r²SCAN+rVV10 gives nonpolar layered hexagonal AlN in which the layers are held flat and yttrium substitutes for 25% of all cations while occupying only alternate basal layers (stress-free, Al36Y12N48 cell) (remark: not checked against measurements) a lattice constant a of 3.566 Å and a lattice constant c of 4.275 Å.

harmonic transition-state theory on optB88-vdW//rev-vdW-DF2 predicts that the reaction Mo((CH3)3CN)2Cl2* → Mo((CH3)3CN)Cl2* + (CH3)3CN* on Mo(110) precovered with 9.1 CO per nm² (1.75 nm² cell) (remark: the same calculation in rev-vdW-DF2 missed its lab check on clean surfaces' barriers; the surface itself rearranges; the layer rearranges into a higher form than its reference, and a lower one may exist; it may split as it lands; a ligand has nearly left the adsorbed molecule; the barrier may be far too high, as the path may not begin at the reactant's lowest pose; only an estimate, as no saddle converged; may be too fast, as any rise to the separated fragments isn't counted) has a log10 of the forward rate constant in s⁻¹ (200 °C) of -2.6, a log10 of the forward rate constant in s⁻¹ (300 °C) of 0.4 and a log10 of the forward rate constant in s⁻¹ (400 °C) of 2.5.

harmonic transition-state theory on optB88-vdW//rev-vdW-DF2 gives the reaction Ir(C2H4)2(Cp)* + O* → Ir(C2H4)2* + cyclo[CH(O)CHCHCHCH]* on Ir(100) (remark: the same calculation in rev-vdW-DF2 missed its lab check on barriers; the path may rise further; a lower minimum lies just before the saddle; only an estimate, as no saddle converged) a log10 of the forward rate constant in s⁻¹ (200 °C, per site at unit coverages) of 8.7, a log10 of the forward rate constant in s⁻¹ (300 °C, per site at unit coverages) of 9.2 and a log10 of the forward rate constant in s⁻¹ (400 °C, per site at unit coverages) of 9.6.

r²SCAN+rVV10 gives polar orthorhombic (Pca21) Hf0.25Zr0.75O2 with Ge on 3.12% of the cation sites (stress-free, one quasi-random Zr24Hf7GeO64 cell, uniform polarization reversal with the polar and spacer layers swapping roles) (remark: not checked against measurements) an energy of the reversed state relative to the start, with the dopants left in place of 0.6 meV per formula unit and a spontaneous polarization (half the charge switched along c) of 49.1 μC/cm².

rev-vdW-DF2//r²SCAN+rVV10 predicts that initially bare 4H-SiC(11-20) after adsorption of 3.7 F per nm² (1.07 nm² cell) (remark: r2SCAN+rVV10 missed its lab check on level shifts) has a shift of the vacuum level from the unmodified surface (against the potential deep in the slab) of 0.67 eV.

TASK on r²SCAN+rVV10 geometries gives 2H-WSe2 (P63/mmc) with 12.5% of the W atoms replaced by V (2.0×10²¹ cm⁻³) (bulk layered crystal, periodic array of neutral dopants, at the undoped r2SCAN+rVV10 lattice, no spin-orbit coupling) (remark: not checked against measurements) a shift on doping of the lowest level into which the conduction band edge splits (majority spin) of -0.332 eV, a spectral weight of the lowest level into which the conduction band edge splits (majority spin) of 7 %, a shift on doping of the second-lowest level into which the conduction band edge splits (majority spin) of -0.078 eV, a spectral weight of the second-lowest level into which the conduction band edge splits (majority spin) of 43 %, a shift on doping of the third-lowest level into which the conduction band edge splits (majority spin) of 0.071 eV and a spectral weight of the third-lowest level into which the conduction band edge splits (majority spin) of 28 %.

r²SCAN+rVV10 predicts that a surface Ru atom (bonded to 9 Ru, and to 2 C of the adsorbate; 0.1 Å above the adsorbate-free surface's top heavy atom) beside intact adsorbed Pt(MeCp)Me3 on uncovered (0001) face of ruthenium (coverage 0.99 per nm²) (remark: partly dissociated, with a bond stretched by over 18%; at best metastable, as a reacted form is lower) has a shortest bond length Ru-Ru of 2.59 Å, a longest bond length Ru-Ru of 2.78 Å, a shortest bond length Ru-C (to the adsorbate) of 2.20 Å and a longest bond length Ru-C (to the adsorbate) of 2.29 Å.

HSE06 on r²SCAN geometries gives an In atom (with a share of the trapped electrons; neighbours O at 2.10, 2.10 and 2.19 Å; nearest metal Ga at 2.67 Å; 1.67 Å from the defect) at an O vacancy (charge 0; the missing O was bonded to 1 In and 2 Ga; nearest metals In at 1.7 Å, Ga at 1.8 Å, Ga at 2.8 Å, Ga at 3.1 Å and In at 3.3 Å) in amorphous InGaO_x (In/Ga = 1/2) (remark: such values missed their lab check, which had only other elements; a learned potential made the glass; includes a lasting rearrangement of the glass) a quadrupole coupling C_Q of ¹¹⁵In of -357 MHz and a field-gradient asymmetry η of 0.85.